Calculated properties

[DFT (LDA)] monoclinic WZnCaSrO6 (Pc): mean atomic volume = 11.7 A^3/atom
[PET-MAD-S 1.6 (machine-learned potential)] monoclinic In6PNAs2Sb2 (Cm): ΔEf = -0.16 eV/atom